Simulation summary

compound, case, theory, remark, surface-ward force on the departing fragment at 96.21 fs [eV/Å], surface-ward force on the departing fragment at 115.67 fs [eV/Å], surface-ward force on the departing fragment at 138.61 fs [eV/Å], surface-ward force on the departing fragment at 165.76 fs [eV/Å], surface-ward force on the departing fragment at 195.29 fs [eV/Å], surface-ward force on the departing fragment at 220.39 fs [eV/Å]
"fluorinated monoclinic HfO2(-111), with 18.3 F per nm²", "recoil ejection of HfF from the surface, kick along the outward normal to the group HfF as a whole with ligands that it shared with its neighbours, which has 4 Hf-O, 3 Hf-F and 1 F-Hf bonds to the surface and whose Hf lies 2.72 Å below the highest atom, 1.31 nm² cell at 0 K, one trajectory after a recoil of 22.25 eV, the departing fragment being the kicked atoms with any ligands that hung on them, less any that have broken away", r2SCAN molecular dynamics, "may be off, as the trajectory didn't conserve energy well", 7.36, 3.30, 3.47, -0.50, -2.62, 3.23